* (101) surface of α-cristobalite SiO2 with 4.9 Q³ silanols/nm², band of the O-H stretch of hydrogen-bonded OH bonded to Ge (the higher in wavenumber of 2 such; one mode per cell) at the reacting site before the step Ge-O-H* + Hf(NMe2)4 → Ge-O-Hf(NMe2)3* + HNMe2 (earlier: GeCl4 binds at O-H and loses Cl as HCl, then H2O replaces the grafted group's Cl with OH, releasing HCl (three times)), 1.6 nm² cell: rev-vdW-DF2 mean bond length ⟨r⟩ of the stretching bonds 0.990 Å
* SiH3N(CH3)2 + PH3 → CH3N(CH3)SiH2PH2 + H2 (gas-phase protonolysis): PBE0-D3(BJ)//ωB97X-D3(BJ) ΔH_rxn at 298 K -18.9 kJ mol⁻¹
* amorphous mixed oxide of indium, gallium and zinc in the atomic proportions 2:3:1, Ga atom (bonded to 5 O at 1.85 to 2.23 Å), defect-free, quenched sample 6: HSE06 on r²SCAN geometries (remark: such values missed their lab check; a learned potential made the glass) ⁷¹Ga quadrupole coupling constant (C_Q) -21.5 MHz
* amorphous In-Ga-Zn oxide (In:Ga:Zn = 1:2:1), Ga atom (bonded to 5 O; to 4 O without the defect; 3.34 Å from the defect) at an O vacancy with one H 3.3 Å away (charge -1; as H on metal; the missing O was bonded to 2 Ga and 1 Zn; the metals nearest to the vacant site are In at 1.5 Å, Ga at 1.8 Å, Zn at 2.1 Å, In at 3.2 Å and Ga at 3.3 Å): DFT-r2SCAN (remark: not checked against measurements; a learned potential made the glass; metals trap two of the electrons, and in HSE06 such forms are almost never as stable as charge +1; without the cell's charged background, about 0.2 eV higher per unit of positive charge; with the core hole its sign may differ) Ga 1s BE shift (initial state only) vs. mean Ga BE of the defect-free film -0.15 eV, Ga 1s binding energy shift without final-state effects, relative to the same atom in the absence of the defect -0.15 eV
* hydroxylated alpha-Al2O3(1-102), 4.1 terminal OH nm⁻² and 4.1 bridging OH nm⁻², ordered monolayer of the aminosilane C8H21NSi (O-H* + R-SiMe2(NMe2) → O-SiMe2R* + HNMe2, R = butyl), 2.05 molecules per nm², 1 per cell: optB88-vdW on rev-vdW-DF2 geometries (remark: not checked against measurements) energy of reaction per attached molecule starting from the unfunctionalised substrate and the gas (negative if downhill) -1.46 eV
* B2H6 adsorbed on Si(100)-(2×1), with one F on each dimer atom, coverage 0.85 per nm², intact: r²SCAN+rVV10 shortest non-bonded adsorbate H to surface Si distance 3.02 Å, largest adsorption-induced change in B-H bond length 0.010 Å
* amorphous In-Ga-O with In:Ga = 1:5, O atom (bonded to 1 In and 2 Ga; 3.51 Å from the defect) at an O vacancy (charge +2; the missing O was bonded to 3 Ga; nearest metals Ga at 1.7 Å, Ga at 2.1 Å, Ga at 2.2 Å, Ga at 2.5 Å and Ga at 3.3 Å): LAK on r²SCAN geometries (remark: such values missed their lab check; a learned potential made the glass; the sign means little, as η is near 1) C_Q(¹⁷O) -4.27 MHz
* first intermediate in the aqueous cleavage of the Si-O bond of SiF3-OSi(OH)3 (a cluster model of SiO2) by water (helped by acetic acid), 3 further explicit waters, etchant at 1 mol/L, associative path; at this point: adduct: B3LYP-D4/C-PCM Si–O(leaving group) distance 1.628 Å
* clean GaAs(110) surface, recoil ejection of Ga from the surface, kick along the outward normal to the Ga atom, which has 3 Ga-As bonds to the surface and lies 0.66 Å below the highest atom, 1.35 nm² cell at 0 K: HSE06 on r²SCAN geometries (remark: not checked against measurements) neutral Ga removal energy at frozen geometry 5.75 eV
* clean In0.5Ga0.5As(110), Cl atom (bonded to Hf, and to In of the surface) of intact adsorbed HfCl4, coverage 0.69 per nm²: r²SCAN ΔSCF on r²SCAN+rVV10 geometries (remark: its lab check passed, but had no case like this; the alloy is an ordered stand-in) Cl 2p3/2 binding energy (referenced to the vacuum level of the adsorbate-free surface, calibrated to one measured line) 204.26 eV
* indium nitride (P63mc, No. 186), wurtzite structure, in tension along [2-1-10], other stresses relaxed: DFT-r2SCAN (remark: not checked against measurements) engineering strain corresponding to the ideal tensile strength 18.7 %
* diffusion of the pair of substitutional P and a vacancy on Al sites along the Σ5 (310)[001] symmetric tilt grain boundary in θ-CuAl2: DFT-r2SCAN (remark: not checked against measurements) [001] migration barrier 1.63 eV, [1-30] migration barrier 2.25 eV, minimum migration barrier over directions, relative to the bulk value 0.71 eV, migration barrier in the easiest direction minus the bulk's, plus the segregation energy -0.68 eV
* 4H-SiC (P63mc), Sc on Si's site next to a vacancy of C, 4H polytype, charge -1, on the C site with 4 Si at 1.88 to 1.90 Å and the Si site with 4 C at 1.88 to 1.89 Å, atom: C with 3 Si at 1.82 to 1.84 Å and 1 Sc at 2.15 Å, 2.1 Å from the defect: r²SCAN ΔSCF (remark: such values missed their lab check; the ground state's spin is unsure) C 1s XPS chemical shift vs. the equivalent site in the defect-free crystal -1.37 eV, C 1s BE shift referenced to the mean over C sites in the pristine host -1.39 eV, initial-state contribution to the C 1s core-level shift relative to the same site in the perfect crystal -1.26 eV, final-state term of the C 1s CLS (referenced to the equivalent site in the defect-free bulk) -0.11 eV
* surface reaction HCHO_ads → CH2_ads + O_ads on RuAl(110), Al/Ru termination: RPBE//rev-vdW-DF2 activation energy from the adsorbed reactant 0.77 eV, energy of the activated complex relative to the reactant in the gas phase -0.13 eV
* gaseous MgCl(OiPr), name: chloro(isopropoxo)magnesium: binary-encounter-Bethe (BEB) theory on G0W0 levels//ωB97X-D3(BJ) (remark: this method missed its lab check) peak value of the total electron ionisation cross-section Q_ion 16.7 Å²
* zirconium silicate (I41/amd, No. 141), Cu atom occupying a Si lattice site: r²SCAN with HSE06 band edges (remark: this method missed its lab check on levels) zero-phonon transition energy for electron capture by the q = -1 defect 3.42 eV, Franck–Condon relaxation energy on electron trapping by the -1 charge state 0.94 eV, average phonon energy ⟨ħω⟩ for electron trapping at a defect of charge -1 75 meV, lower-bound Huang-Rhys factor for capture of an electron by the defect with charge -1 12.6, classical energy barrier to non-radiative electron capture by the defect in charge state -1 1.63 eV, luminescence band width at 300 K for capture of an electron by the defect with charge -1 0.66 eV
* P on Ir's site in amorphous Ir45Ta55, mean over sites: RPBE on r²SCAN geometries (remark: not checked against measurements; a learned potential made the glass; only 2 sites gave a value) formation energy of the substitutional atom, bulk P and Ir references 0.38 eV
* metathesis reaction NbF5 + BBr3 → NbBrF4 + BBr2F in the gas phase: ωB97X-D3(BJ) ΔS‡ (298 K, 1 bar, singlet path, vs. separated reactants) -166.8 J/(mol K), ZPE correction to the singlet barrier height measured from the isolated reactants 0.7 kJ mol⁻¹
* bilayer of a-La2O3 on top of a-HfO2, O atom (bonded to 3 La at 2.26 to 2.37 Å; 3.8 Å from the defect's centre; 6.2 Å into the amorphous La2O3 from the interface) at an O vacancy (charge +1; spin moment 1 μB; 3.5 Å into the amorphous La2O3 from the interface) in a stack: r²SCAN ΔSCF on HSE06 geometries (remark: atoms' shifts narrowly missed their lab check; one small model of the interface; the mean of any spin-split line) O 1s CLS vs. the same atom with the defect absent 0.01 eV
* W(NH2)3F3 + NH3 → W(NH2)4F2 + HF (gas-phase protonolysis): CCSD(T)//ωB97X-D3(BJ) (remark: the same calculation in ωB97M-V missed its lab check on transition metals' reaction enthalpies) ΔH_rxn at 298 K 80.9 kJ mol⁻¹
* monoclinic arsenic triselenide (P21/c, No. 14), Nb atom occupying an As lattice site, on the 4e site with 3 Se neighbours at a mean 2.43 Å, with the pure elements as reservoirs: rev-vdW-DF2 with HSE06 band edges (remark: not checked against measurements) formation energy with the Fermi level at midgap 0.12 eV, preferred defect charge q with the electron chemical potential at mid-gap 1 e
* reaction Si2H6* → 2 SiH3* on Ni/Si-terminated NiSi(111) precovered with 1.9 dmap per nm², 1.54 nm² cell, dmap: 1-dimethylamino-2-propoxide: harmonic transition-state theory on r²SCAN+rVV10//rev-vdW-DF2 (remark: the same calculation in rev-vdW-DF2 missed its lab check on clean surfaces' barriers; the layer has a lower arrangement that the search missed) log10 of the site-normalized backward rate constant in s⁻¹ at unit coverages, 300 °C -5.4, log10 of the probability of reaction per impinging gas molecule at 300 °C, provided the layer does not block it -3.6
* zinc-blende SiGe (F-43m), Sn on Ge's site next to interstitial H, an ordered alloy, charge 0, spin 1/2, about C3v symmetry, nucleus: Si with 4 Ge at 2.40 Å, 6.14 Å from the atom with the most spin, mean of 3 alike: DFT-HSE06 (remark: this charge is never the stable one; sensitive to the k-mesh) spin density integrated over the atom's Voronoi cell 0.013 electrons, s-projected spin magnetization within the atom's PAW sphere 0.001 electrons, p-projected spin magnetization within the atom's PAW sphere 0.005 electrons
* the gas-phase ligand exchange MoH2Cl3 + AlH3 → MoH3Cl2 + AlH2Cl: collision theory for hard spheres 5 Å across (remark: not checked against measurements; no saddle was found, and the real rate may be far lower; one step's saddle wasn't found in DFT; the pair may be trapped as a complex) log10 k_∞ at 100 °C (upper limit, k_∞ in cm³ molecule⁻¹ s⁻¹) -9.4, log10 k_∞ at 200 °C (upper limit, k_∞ in cm³ molecule⁻¹ s⁻¹) -9.3, log10 k_∞ at 300 °C (upper limit, k_∞ in cm³ molecule⁻¹ s⁻¹) -9.3, log10 k_∞ at 400 °C (upper limit, k_∞ in cm³ molecule⁻¹ s⁻¹) -9.2
* N_O at the 90° head-to-tail (101) DW in tetragonal PbTiO3, charge -1, defect at (0.5, 0.5, 0) of the non-polar parent's cell, one defect per 89 Å² of wall: r²SCAN+rVV10 (remark: not checked against measurements; the periodic cell distorts the wall's potential step; uncorrected for its images' field, which can attract the wall; a lower bound) overall barrier to wall passage through the defect, lower-barrier direction 0.102 eV, ΔE_barrier for the DW to pass the defect, overall, harder direction 0.111 eV
* regular Ge-O bond near the Al2O3/Ge(001) interface, 0.1 Å into the amorphous Al2O3 from interface 1, the upper (001) face of Ge against Al2O3, total charge 0, reaction: Ge-O + H2 → Ge-H + H-O: RPBE (remark: one path at one site in one model; not checked against measurements) energy of the initial state with respect to the neutral site plus free H2 0.45 eV, energy at the top of the minimum-energy path relative to the unreacted neutral site and isolated H2 1.47 eV, formation energy of the final state from the neutral site and gas-phase H2 1.02 eV
* wz-AlN:Mg,Si with 8.33% Mg and 8.33% Si as percentages of all cation sites, (0001) film at -2% biaxial strain, one quasi-random Al40Mg4Si4N48 cell, uniform polarization reversal through the layered hexagonal structure: DFT-r2SCAN (remark: the same calculation in r2SCAN+rVV10 missed its lab check; real films switch at far lower fields) intrinsic coercive field from the maximum slope of the switching path, forward 46.3 MV/cm, intrinsic coercive field for backward switching, from the steepest slope of the energy path 45.9 MV/cm
* decomposition of surface-bound HCHO to surface-bound HCO and H on Ru(0001) with 5.9 coadsorbed C2H5 per nm², 1.02 nm² cell: RPBE//rev-vdW-DF2 (remark: any barrier to entering the layer is left out) energy of the activated complex relative to the reactant in the gas phase 0.43 eV
* germanium, substitutional Nb, at the measured lattice, charge -1, spin 1, about Td symmetry, nucleus: Ge with 3 Ge at 2.44 Å and 1 Nb at 2.53 Å, 2.53 Å from the atom with the most spin, mean of 4 alike: PBEsol on HSE06 geometries (remark: the isotropic part lacks core polarization) isotropic component of the germanium-73 hyperfine tensor 13.3 MHz, anisotropic ⁷³Ge hyperfine coupling constant b (A∥ = a + 2b) 0.34 MHz
* gas-phase ligand exchange MoH2(EtCp)2 + AlH3 → MoH3(EtCp) + AlH2(EtCp): ωB97X-D3(BJ) ΔS_TS (298 K, 1 bar, singlet, step 1 of 2, vs. separated reactants) -159.8 J/(mol K), ZPE correction to the TS enthalpy relative to the isolated reactants (singlet surface, step 1 of 2) 6.0 kJ mol⁻¹
* HO2⁻-mediated cleavage of the Si-N bond of the silicon nitride cluster model Si(NHSiH3)2(OH)-NHSiH3 in water, the O-O bond of HO2⁻ staying intact, 3 further explicit waters, etchant at 1 mol/L, associative path: PBE0-D3(BJ)/SMD//B3LYP-D4 (remark: this method missed its lab check) free energy of the pre-reaction complex with respect to the isolated reactants at 25 °C -11.7 kJ mol⁻¹, ΔG of TS1 for Si-O bond formation at 25 °C with respect to the separate reactants 38.0 kJ mol⁻¹, Gibbs free energy of the first intermediate (adduct) relative to the separated reactants at 25 °C 26.6 kJ mol⁻¹, relative free energy of the second transition structure (H transfer) at 25 °C, with the sum of the isolated reactants set to zero 46.3 kJ mol⁻¹, Gibbs free energy change from the separated reactants to the second intermediate, an adduct, at 25 °C 38.7 kJ mol⁻¹, ΔG(INT3, adduct) vs. separated reactants at 25 °C 36.5 kJ mol⁻¹
* Zr-for-Rh substitution at the Σ5 (310)[001] symmetric tilt grain boundary in RhAl of CsCl type, one solute atom per 0.84 nm²: DFT-r2SCAN (remark: not checked against measurements) Δ(2γ_int) per solute atom in the Rice-Wang model, solute at its most stable site on either fracture surface (negative = embrittling) -0.35 eV, segregation-induced change in ideal work of fracture per unit area, solute at its most stable site on either fracture surface -0.07 J/m², solute segregation energy to the free surface of RhAl, substitutional bulk reference, most favourable site on either fracture surface (negative favours segregation) -3.09 eV